We ran r²SCAN on CaPd5Au2 (I4/mmm) and found that its states at Fermi level with spin-orbit coupling is 0.53 per eV per atom.
When BaAuIn2 (Cmcm) is calculated with r²SCAN, the states at Fermi level with spin-orbit coupling is 0.46 per eV per atom.
We ran r²SCAN on PtCu5Zn4 (C2/m) and found that its states at Fermi level with spin-orbit coupling is 0.30 per eV per atom and its cohesive energy with spin-orbit coupling is 3.24 eV/atom.
When Na3PtSb2 (Immm) is calculated with r²SCAN+rVV10, the states at Fermi level with spin-orbit coupling is 0.27 per eV per atom.
When Pd5SnAs (P4/mmm) is calculated with r²SCAN, the states at Fermi level with spin-orbit coupling is 0.49 per eV per atom.
When HfCo4Rh (F-43m) is calculated with r²SCAN, the states at Fermi level with spin-orbit coupling is 0.76 per eV per atom and the cohesive energy with spin-orbit coupling is 5.23 eV/atom.
When NiIr2Zn3 (Cmmm) is calculated with r²SCAN, the states at Fermi level with spin-orbit coupling is 0.49 per eV per atom and the cohesive energy with spin-orbit coupling is 3.84 eV/atom.
When Y8AsP3Te3 (R-3m) is calculated with r²SCAN+rVV10, the states at Fermi level with spin-orbit coupling is 0.44 per eV per atom.
We ran r²SCAN on HfVCAs (P-3m1) and found that its states at Fermi level with spin-orbit coupling is 0.25 per eV per atom.
When MnRhIrGa (F-43m) is calculated with r²SCAN, the states at Fermi level with spin-orbit coupling is 0.45 per eV per atom.
When UReB3 (P6_3/mmc) is calculated with r²SCAN, the states at Fermi level with spin-orbit coupling is 0.75 per eV per atom.
We ran r²SCAN+rVV10 on TaV2Se6 (C2/m) and found that its states at Fermi level with spin-orbit coupling is 0.21 per eV per atom.
We ran r²SCAN on Li2IrGa (F-43m) and found that its states at Fermi level with spin-orbit coupling is 0.29 per eV per atom.
When Ac4RhPtBr2 (P2/m) is calculated with r²SCAN+rVV10, the states at Fermi level with spin-orbit coupling is 0.53 per eV per atom.
We ran r²SCAN on Pd6AlSn (P4/mmm) and found that its states at Fermi level with spin-orbit coupling is 0.65 per eV per atom.
When Hf2CoNi9 (P4/mmm) is calculated with r²SCAN, the states at Fermi level with spin-orbit coupling is 0.73 per eV per atom and the cohesive energy with spin-orbit coupling is 5.10 eV/atom.
When ScZrIrZn (F-43m) is calculated with r²SCAN, the states at Fermi level with spin-orbit coupling is 0.43 per eV per atom and the cohesive energy with spin-orbit coupling is 5.07 eV/atom.
We ran r²SCAN on Hf5RhSb2 (I4/mcm) and found that its states at Fermi level with spin-orbit coupling is 1.00 per eV per atom.
We ran r²SCAN on LaZnSn2 (P4/nmm) and found that its states at Fermi level with spin-orbit coupling is 0.42 per eV per atom.
When ordered Mg0.8Zn0.2Pt (P4/mmm) is calculated with r²SCAN, the states at Fermi level with spin-orbit coupling is 0.20 per eV per atom and the cohesive energy with spin-orbit coupling is 4.22 eV/atom.
We ran r²SCAN on Ba2Pd3CuSb4 (P-4m2) and found that its states at Fermi level with spin-orbit coupling is 0.48 per eV per atom.
We ran r²SCAN on MgNiIrAl (F-43m) and found that its states at Fermi level with spin-orbit coupling is 0.38 per eV per atom and its cohesive energy with spin-orbit coupling is 4.65 eV/atom.
When HfPd2Au4 (C2/m) is calculated with r²SCAN, the states at Fermi level with spin-orbit coupling is 0.40 per eV per atom.
We ran r²SCAN on Zr5MnSb2 (I4/mcm) and found that its states at Fermi level with spin-orbit coupling is 0.62 per eV per atom.
We ran r²SCAN on PtCu5Zn6 (Immm) and found that its states at Fermi level with spin-orbit coupling is 0.26 per eV per atom and its cohesive energy with spin-orbit coupling is 2.98 eV/atom.
We ran r²SCAN on Hf2CuSi2 (C2/m) and found that its states at Fermi level with spin-orbit coupling is 0.36 per eV per atom and its cohesive energy with spin-orbit coupling is 5.77 eV/atom.
We ran r²SCAN on Sc2MgPt4Zn (R-3m) and found that its states at Fermi level with spin-orbit coupling is 0.48 per eV per atom and its cohesive energy with spin-orbit coupling is 4.99 eV/atom.
We ran r²SCAN on LaIr2Si2N (I4/mmm) and found that its states at Fermi level with spin-orbit coupling is 0.32 per eV per atom and its cohesive energy with spin-orbit coupling is 6.36 eV/atom.
When Ag2GaGeTe4 (I-4) is calculated with r²SCAN+rVV10, the states at Fermi level with spin-orbit coupling is 0.59 per eV per atom.
We ran r²SCAN on Ir2CrGe (I4/mmm) and found that its states at Fermi level with spin-orbit coupling is 0.30 per eV per atom.
We ran r²SCAN on Ra2AgO3 (Immm) and found that its states at Fermi level with spin-orbit coupling is 0.10 per eV per atom.
We ran r²SCAN on Mg2Pd5Bi (I4/mmm) and found that its states at Fermi level with spin-orbit coupling is 0.34 per eV per atom.